Computed values

At the DFT-PBEsol level, a neutral Cd-on-Hg antisite in HgCdSTe (R3m) (28-atom cell, from the pure elements) shows a defect formation energy of -0.74 eV. According to PET-OMAD-S (machine-learned potential), In1 Mg1 Rh2 (Fm-3m, #225) has a ΔEf of -0.52 eV per atom. According to DFT-r2SCAN, a germanium atom occupying a palladium lattice site (Ge_Pd) (site 1 of 2) in α-NbPd3 (6.67% Ge substitution) has a N(E) within ~0.4 eV of EF of 0.531 states/eV per atom. According to DFT-r2SCAN, Cd2Zn5S6Te (R3m) has a lattice parameter along the a axis of 3.974 Å and a unit-cell edge length c of 68.78 Å. According to rigid-ion Morse (force field), the (100) facet of Ruddlesden-Popper Sr2TiO4 (I4/mmm, #139) (5.8 Å slab) has a γ_surf of 1.10 J/m^2. According to PET-OMat-S (machine-learned potential), Cu2Ag2TiTe4 (C2) has a VRH shear modulus G of 16.79 GPa, a Hill Young's modulus EH of 44.45 GPa, a highest phonon frequency at q = 0 for the cell used in the calculation of 252.7 cm⁻¹, a mixing enthalpy with respect to I-42m Cu4TiTe4 and I-42m Ag4TiTe4 of 3.357 meV/atom, a VRH Poisson's ratio of 0.324 and a polycrystalline longitudinal sound velocity of 3.231 km/s. At the DFT-r2SCAN level, a potassium atom occupying a strontium lattice site (K_Sr) in Hf1 O3 Sr1 (Pnma, #62) (sublattice concentration 1/8) shows a total spin moment ms of the cell of 1 μ_B and a highest spin moment of any atom of 0.077 μ_B. At the DFT-HSE06 level, Ta3NbV2C6 (P3m1) shows a N(E) within ~0.4 eV of EF of 0.311 states/eV per atom. According to r2SCAN+SOC, the (110) facet of ordered Ta0.8Nb0.2W (P4/mmm, #123) (9.1 Å slab) (remark: doubtful: it includes the strain energy of another functional's geometry) has a γ_surf of 3.04 J/m^2. According to DFT-HSE06, a neutral S vacancy (site 5 of 8) in MgCd4Zn3S8 (Cm) (32-atom cell) has a mean radial shift ⟨Δr⟩ of the defect's first neighbours (negative if inward) of -0.238 Å and a maximum host-atom displacement Δr_max of 0.656 Å. According to DFT-r2SCAN, Cd1 Ga2 O4 (P-42m, #111) has a lattice parameter along the a axis of 4.336 Å and a unit-cell edge length c of 5.230 Å. At the HISS level, a neutral oxygen interstitial (O_i) in Hf2 Pt9 Sc1 (P4/mmm, #123) (24 atoms/cell) shows a N(E) within ~0.4 eV of EF of 0.314 states/eV per atom. At the GAM level, a neutral Cd-on-Ba antisite in Ba2CdTeO6 (R-3) (30-atom cell, from the pure elements) (remark: doubtful: it includes the strain energy of another functional's geometry) shows a defect formation energy of 3.95 eV. According to DFT-HSE06, the (11-20) facet of Ge1 La2 Ni3 (P-6m2, #187) (6.1 Å slab) (remark: doubtful: it includes the strain energy of another functional's geometry) has a γ_surf of 1.34 J/m^2. According to DFT (LDA), a 2D sheet of Se5 V1 (Cmcm, #63) (layer count 2) (remark: doubtful: the k-mesh, or the interpolation on it, may be too coarse) has a N(E) within ~0.2 eV of EF of 0.320 states/eV per atom. At the HSE12 level, the (10-10) surface of TaNbN2 (P-62m) (10.3 Å film) shows an E_vac − EF of 4.58 eV. According to PBEsol+SOC, Cd substituting for Mn in CuMnTe2 (P-4m2) (25% Cd) has a N(E) within ~0.4 eV of EF of 0.527 states/eV per atom, a highest spin moment of any atom of 3.981 μ_B and a highest atom-resolved orbital moment mL in absolute value of 0.056 μ_B. According to DFT-PBEsol, Al1 Fe1 Ni4 (C2/m, #12) has a magnetic moment of 0.57 μ_B/atom. According to PET-OMAD-S (machine-learned potential), the (010) facet of C6 Hf5 Ta1 (C2/m, #12) (9.7 Å slab) has a γ_surf of 3.52 J/m^2. According to optB88-vdW, La substituting for Y in YRh2PtB (P2/m) (1 in 6) (remark: doubtful: it includes the strain energy of another functional's geometry) has a substitution energy E_sub of 0.47 eV. According to BLYP, a neutral W vacancy (site 2 of 3) in Ti2W3C2N3 (P3m1) (40-atom cell) (remark: doubtful) has a total spin moment ms of the cell of 0.014 μ_B. At the B3LYP level, a cobalt atom occupying an iridium lattice site (Co_Ir) in As3 Ir1 (Im-3, #204) (sublattice concentration 1/8) shows a calculated largest eigenvalue gap in the neighborhood of the Fermi level of 0.850 eV and a calculated energy of the lowest unoccupied state relative to the highest occupied state of 0.850 eV. At the DFT-r2SCAN level, Bi1 Ga1 Hf2 Pt2 (I-42d, #122) shows a lattice parameter along the a axis of 6.331 Å, a unit-cell edge length c of 12.60 Å, a mass density of 13.50 g/cm3, an avg. NN distance rNN of 2.672 Å and a minimum nearest-neighbour distance of 2.640 Å. At the WC level, the (001) facet of O1 Ti3 Zn2 (P4132, #213) (8.4 Å slab) (remark: doubtful: it includes the strain energy of another functional's geometry) shows a γ_surf of 2.48 J/m^2. At the DFT-HSE06 level, I2 O7 Ti1 (Cmc21, #36) shows a calculated largest eigenvalue gap in the neighborhood of the Fermi level of 3.519 eV and a calculated energy of the lowest unoccupied state relative to the highest occupied state of 3.519 eV. According to DFT-HSE06, the (110) facet of Ir1 Ni1 Si1 (F-43m, #216) (7.7 Å slab) has a calculated electronic band gap of 0.00 eV. At the HSE06+D3(BJ) level, a 2D sheet of Hf3 S2 Se1 Te3 (R3, #146) (layer count 4) (remark: doubtful: the run may have ended in a false, metastable or unconverged electronic or spin state) shows a calculated smallest direct gap of 0.916 eV. According to DFT (LDA), the (11-20) facet of Ag3 Cu2 (R-3m, #166) (11.1 Å slab) has a N(E) within ~0.2 eV of EF of 0.331 states/eV per atom. Measurements on Te2 W1 (1T', 6-layer polytype) find a band gap of 0.06 eV (quantum spin Hall monolayer on bilayer graphene/6H-SiC, ARPES). At the HISS level, a 2D sheet of Te2 W1 (P-6m2, #187) (layer count 2) shows a calculated electronic band gap of 1.49 eV. At the DFT-r2SCAN level, Ga substituting for Zn in SrZn2O3 (Immm) (1 in 18) shows a calculated largest eigenvalue gap in the neighborhood of the Fermi level of 1.825 eV and a calculated energy of the lowest unoccupied state relative to the highest occupied state of 0.000 eV. At the PET-OMat-S (machine-learned potential) level, Cr12 Fe1 Ru2 (I4/m, #87) shows a volume per atom of 11.8 A^3/atom. According to DFT-HSE06, the (110) facet of Co1 Ga1 Ru1 Zr1 (F-43m, #216) (4.3 Å slab) (remark: doubtful) has an E_vac − EF of 3.97 eV.